First-principles data

Crystal  Symmetry  Case  Theory  Result
LaZnSn  Ima2, No. 46  -  PBEsol  a-axis lattice constant 4.693 Å; unit-cell edge length b 8.022 Å; c lattice constant 7.985 Å; ρ_calc 7.136 g/cm³; average nearest-neighbor distance 2.806 Å; minimum distance from Zn to its nearest neighbors 2.544 Å
BaLaGaO4  I4mm  -  PBE  a-axis lattice constant 3.971 Å; c lattice constant 13.00 Å; ρ_calc 6.642 g/cm³; average nearest-neighbor distance 2.182 Å; minimum distance from O to its nearest neighbors 1.989 Å
PZT 50/50  Pmm2, No. 25  (010)-plane biaxial strain: +0.75%  PBEsol  a-axis lattice constant 4.037 Å; unit-cell edge length b 7.891 Å; c lattice constant 4.306 Å; ρ_calc 7.861 g/cm³; average nearest-neighbor distance 2.032 Å; minimum distance from Pb to its nearest neighbors 2.464 Å
Pb₂TiNbO₆  P4/mmm, No. 123  -  PBEsol  a-axis lattice constant 3.982 Å; c lattice constant 7.960 Å; ρ_calc 8.569 g/cm³; average nearest-neighbor distance 2.131 Å; minimum distance from Nb to its nearest neighbors 1.991 Å; maximum first-shell bond length around niobium 2.004 Å